Computed values

Crystal  Case  Method  Remark  Result
bixbyite In2O3(001) capped with amorphous Al2O3  O atom (bonded to 3 Al at 1.73 to 1.94 Å; 2.1 Å from the defect's centre; 2.4 Å into the amorphous Al2O3 from the interface) at an O vacancy (charge +2; 1.9 Å into the amorphous Al2O3 from the interface) in a stack  hybrid DFT (HSE06)  one small model of the interface; includes a wider rearrangement of the stack  intrinsic-atomic-orbital (IAO) charge of O (ground state) -0.90 e
elementary step RuCl2* + H* → RuCl* + HCl* on Al/Ru-terminated RuAl(110)  -  harmonic transition-state theory on r2SCAN+rVV10//rev-vdW-DF2  the same calculation in rev-vdW-DF2 missed its lab check on barriers; the barrier may be too low, as DFT didn't follow the whole path; the saddle is mainly another motion than the bond's breaking; the slab's lower magnetic state isn't used  log10 of the forward rate constant in s⁻¹ (200 °C, per site at unit coverages) -9.7; log10 of the forward rate constant in s⁻¹ (300 °C, per site at unit coverages) -5.4; log10 of the forward rate constant in s⁻¹ (400 °C, per site at unit coverages) -2.5; log10 of the backward rate constant in s⁻¹ (300 °C, per site at unit coverages) 7.4
In-Zn-O in the amorphous phase (In:Zn at. ratio 1:3)  Zn atom (neighbours O at 1.85, 1.87 and 2.04 Å; nearest metal Zn at 2.87 Å; 2.71 Å from the defect) at an O vacancy holding one H (charge 0; as H on metal; the missing O was bonded to 4 Zn; nearest metals Zn at 1.9 Å, Zn at 2.1 Å, Zn at 2.1 Å, Zn at 2.7 Å and Zn at 3.3 Å)  HSE06 on r2SCAN geometries  a learned potential made the glass; the structure isn't a minimum in HSE06; it may ionize in a larger cell; this form is never the stable one in HSE06  net s spin on the atom (in its PAW sphere) 0.026 electrons; net p spin on the atom (in its PAW sphere) 0.036 electrons; net d spin on the atom (in its PAW sphere) 0.012 electrons
bilayer of GaSe-type GaInS2 (S-In-Ga-S from the bottom) on GaSe midway between AbbA BaaB and AbbA CbbC stacking  sites labeled bottom to top, uppercase for anions and lowercase for cations, strained to the same lattice parameter  optB86b-vdW  not checked against measurements; sensitive to the choice of valence shells  energy relative to AbbA BaaB stacking 14.14 meV per unit cell; interlayer spacing between the facing atomic planes 3.218 Å
polar Pca2_1 Hf0.5Zr0.5O2(111) slab between the (0001) faces of two ruthenium electrodes shorted together  6 cation planes thick, ordered alloy, hcp Ru strained to fit the film, abrupt single-domain model, polarization counted from cubic fluorite, with Mg in place of all the outermost cations and 1 O removed for each outermost cation at its top interface  RPBE on r2SCAN+rVV10 geometries  not checked against measurements  difference between the polarities in the two interfaces' mean electron barrier (polarized up minus down) -0.39 eV; energy difference between the polarities (polarized up minus down) 0.02 J/m²
hydroxylated monoclinic HfO2(001) (bridging OH density 7.6 nm⁻²)  band of the antisymmetric Hf-O stretch of OH bonded to two Hf (mixed with the antisymmetric Hf-O stretch of O bonded to two Hf and Mo; 2 modes per cell) at the reacting site before the step O-H* + O-MoO2Cl* → (O)2MoO2* + HCl (earlier: MoO2Cl2 binds at O-H and loses Cl as HCl), computational cell 1.1 nm² in area  DFT (PBEsol)  such values missed their lab check in r2SCAN+rVV10; less sure, as it couples to atoms that were held  harmonic wavenumber (intensity-weighted mean) 522 cm-1
Br-terminated Si(100)-(2×1) (one Br per dimer atom)  recoil ejection of SiBr from the surface, entire SiBr fragment knocked perpendicularly away from the surface, initially held by 3 Si–Si bonds with its Si atom 2.10 Å lower than the highest atom, lateral cell area 1.18 nm², 0 K  RPBE on r2SCAN geometries  the same calculation in r2SCAN missed its lab check on differences between elements' cohesive energies  frozen-atom removal energy (to take neutral SiBr far away with every atom frozen) 5.21 eV
borophosphosilicate glass with three B and two P to 14 Si (modelled as Si28B6P4O75)  reaction Si-O + HBr → Si-Br + H-O of one molecule with one Si-O bond, mean over 3 typical bonds  r2SCAN on r2SCAN+rVV10 geometries  the same calculation in r2SCAN+rVV10 missed its lab check on reaction energies; the glass is a bond-switching model; at some sites the attacked bond doesn't fully break  reaction energy (from the free gas and the empty glass, negative if favourable) 1.46 eV